First-principles data

Formula & Symmetry & Case & Method & Remark & Result \\
\hline
Nd$_2$MgSnO$_6$ & P2$_1$/c & - & r²SCAN & - & lattice thermal conductivity in its best direction at 300 K by the Boltzmann equation in r2SCAN 5.43 W/(m K) \\
K$_2$CdZnP$_2$ & Pmm2 & temperature: 300 & r2SCAN+rVV10 & - & lattice thermal conductivity in its best direction at 300 K by the Boltzmann equation in r2SCAN 2.80 W/(m K); mean lattice thermal conductivity with one isotope of each element at 300 K by the Boltzmann equation in r2SCAN 2.15 W/(m K); share of the heat-carrying phonons' scattering that is by four-phonon collisions at 300 K by the Boltzmann equation in r2SCAN 18.5 %; free path beyond which half of the heat is carried at 300 K by the Boltzmann equation in r2SCAN 18.2 nm; lattice thermal conductivity along a at 300 K by the Boltzmann equation in r2SCAN 2.80 W/(m K); lattice thermal conductivity along b at 300 K by the Boltzmann equation in r2SCAN 1.05 W/(m K) \\
MgAl$_2$SiP$_4$ & Pmc2$_1$ & - & r2SCAN+rVV10 & - & lattice thermal conductivity in its best direction at 300 K by the Boltzmann equation in r2SCAN 30.03 W/(m K) \\
ZnGeN2 & Pmc21 & temperature: 300 & r²SCAN & - & lattice thermal conductivity in its best direction at 300 K by the Boltzmann equation in r2SCAN 84.28 W/(m K); mean lattice thermal conductivity with one isotope of each element at 300 K by the Boltzmann equation in r2SCAN 80.47 W/(m K); share of the heat-carrying phonons' scattering that is by four-phonon collisions at 300 K by the Boltzmann equation in r2SCAN 3.9 %; free path beyond which half of the heat is carried at 300 K by the Boltzmann equation in r2SCAN 415.1 nm; lattice thermal conductivity along a at 300 K by the Boltzmann equation in r2SCAN 84.28 W/(m K); lattice thermal conductivity along b at 300 K by the Boltzmann equation in r2SCAN 59.67 W/(m K) \\
CsRb3Ir4Ta4O24 & Pmm2 & temperature: 300 & r²SCAN & without scattering by spins & lattice thermal conductivity in its best direction at 300 K by the Boltzmann equation in r2SCAN 2.06 W/(m K); mean lattice thermal conductivity with one isotope of each element at 300 K by the Boltzmann equation in r2SCAN 1.96 W/(m K); lattice thermal conductivity along a at 300 K by the Boltzmann equation in r2SCAN 2.06 W/(m K); lattice thermal conductivity along b at 300 K by the Boltzmann equation in r2SCAN 1.96 W/(m K); lattice thermal conductivity along c at 300 K by the Boltzmann equation in r2SCAN 1.85 W/(m K) \\
PtGe$_3$O$_8$ & Cmmm & temperature: 300 & r²SCAN & - & lattice thermal conductivity in its best direction at 300 K by the Boltzmann equation in r2SCAN 49.90 W/(m K); mean lattice thermal conductivity with one isotope of each element at 300 K by the Boltzmann equation in r2SCAN 40.49 W/(m K); share of the heat-carrying phonons' scattering that is by four-phonon collisions at 300 K by the Boltzmann equation in r2SCAN 3.4 %; free path beyond which half of the heat is carried at 300 K by the Boltzmann equation in r2SCAN 88.5 nm; lattice thermal conductivity along a at 300 K by the Boltzmann equation in r2SCAN 32.65 W/(m K); lattice thermal conductivity along b at 300 K by the Boltzmann equation in r2SCAN 34.75 W/(m K) \\
ordered Mg$_{0.2}$Zn$_{0.8}$O & P3m1 & - & r²SCAN & - & lattice thermal conductivity in its best direction at 300 K by the Boltzmann equation in r2SCAN 35.78 W/(m K) \\
calcium ferrite-type CaAl$_2$O$_4$ & - & - & r²SCAN & - & lattice thermal conductivity in its best direction at 300 K by the Boltzmann equation in r2SCAN 22.20 W/(m K); ratio of the lattice thermal conductivity to the linear expansion at 300 K in r2SCAN 1.74 MW/m \\
MgNiO2 & R-3m & temperature: 300 & r²SCAN & without scattering by spins & lattice thermal conductivity in its best direction at 300 K by the Boltzmann equation in r2SCAN 24.97 W/(m K); mean lattice thermal conductivity with one isotope of each element at 300 K by the Boltzmann equation in r2SCAN 25.02 W/(m K); lattice thermal conductivity along a at 300 K by the Boltzmann equation in r2SCAN 24.97 W/(m K); lattice thermal conductivity along b at 300 K by the Boltzmann equation in r2SCAN 24.97 W/(m K); lattice thermal conductivity along c at 300 K by the Boltzmann equation in r2SCAN 20.79 W/(m K) \\
LiZn$_2$GaO$_4$ & I$\bar{4}$2m & temperature: 300, grain: 20 & r²SCAN & - & lattice thermal conductivity in its best direction at 300 K by the Boltzmann equation in r2SCAN 28.56 W/(m K); mean lattice thermal conductivity with one isotope of each element at 300 K by the Boltzmann equation in r2SCAN 25.84 W/(m K); share of the heat-carrying phonons' scattering that is by four-phonon collisions at 300 K by the Boltzmann equation in r2SCAN 7.0 %; free path beyond which half of the heat is carried at 300 K by the Boltzmann equation in r2SCAN 104.8 nm; lattice thermal conductivity along a at 300 K by the Boltzmann equation in r2SCAN 22.24 W/(m K); lattice thermal conductivity along b at 300 K by the Boltzmann equation in r2SCAN 22.24 W/(m K) \\
Cs$_3$Sc(BO$_3$)$_2$ & P2$_1$ & temperature: 300 & r²SCAN & - & lattice thermal conductivity in its best direction at 300 K by the Boltzmann equation in r2SCAN 0.65 W/(m K); mean lattice thermal conductivity with one isotope of each element at 300 K by the Boltzmann equation in r2SCAN 0.56 W/(m K); share of the heat-carrying phonons' scattering that is by four-phonon collisions at 300 K by the Boltzmann equation in r2SCAN 17.2 %; free path beyond which half of the heat is carried at 300 K by the Boltzmann equation in r2SCAN 11.7 nm; lattice thermal conductivity along a at 300 K by the Boltzmann equation in r2SCAN 0.63 W/(m K); lattice thermal conductivity along b at 300 K by the Boltzmann equation in r2SCAN 0.65 W/(m K) \\
Be$_3$PoTe$_2$ & P3m1 & temperature: 300 & r2SCAN+rVV10 & - & lattice thermal conductivity in its best direction at 300 K by the Boltzmann equation in r2SCAN 49.51 W/(m K); mean lattice thermal conductivity with one isotope of each element at 300 K by the Boltzmann equation in r2SCAN 58.08 W/(m K); share of the heat-carrying phonons' scattering that is by four-phonon collisions at 300 K by the Boltzmann equation in r2SCAN 8.9 %; free path beyond which half of the heat is carried at 300 K by the Boltzmann equation in r2SCAN 134.0 nm; lattice thermal conductivity along a at 300 K by the Boltzmann equation in r2SCAN 49.51 W/(m K); lattice thermal conductivity along b at 300 K by the Boltzmann equation in r2SCAN 49.51 W/(m K) \\
zirconium nickel tin half-Heusler & - & - & r²SCAN & - & lattice thermal conductivity in its best direction at 300 K by the Boltzmann equation in r2SCAN 17.89 W/(m K) \\
Pt2SnSiSe2 & R3 & temperature: 300 & r2SCAN+rVV10 & - & lattice thermal conductivity in its best direction at 300 K by the Boltzmann equation in r2SCAN 11.61 W/(m K); mean lattice thermal conductivity with one isotope of each element at 300 K by the Boltzmann equation in r2SCAN 11.53 W/(m K); share of the heat-carrying phonons' scattering that is by four-phonon collisions at 300 K by the Boltzmann equation in r2SCAN 2.0 %; free path beyond which half of the heat is carried at 300 K by the Boltzmann equation in r2SCAN 148.2 nm; lattice thermal conductivity along a at 300 K by the Boltzmann equation in r2SCAN 11.61 W/(m K); lattice thermal conductivity along b at 300 K by the Boltzmann equation in r2SCAN 11.61 W/(m K) \\
Zn$_2$AuAlTe$_4$ & I$\bar{4}$2m & temperature: 300 & r²SCAN & - & lattice thermal conductivity in its best direction at 300 K by the Boltzmann equation in r2SCAN 1.52 W/(m K); mean lattice thermal conductivity with one isotope of each element at 300 K by the Boltzmann equation in r2SCAN 1.41 W/(m K); share of the heat-carrying phonons' scattering that is by four-phonon collisions at 300 K by the Boltzmann equation in r2SCAN 28.4 %; free path beyond which half of the heat is carried at 300 K by the Boltzmann equation in r2SCAN 21.4 nm; lattice thermal conductivity along a at 300 K by the Boltzmann equation in r2SCAN 1.52 W/(m K); lattice thermal conductivity along b at 300 K by the Boltzmann equation in r2SCAN 1.52 W/(m K) \\
LaSn$_6$Ru$_3$IrTe$_6$ & R$\bar{3}$ & - & r²SCAN & - & lattice thermal conductivity in its best direction at 300 K by the Boltzmann equation in r2SCAN 0.89 W/(m K) \\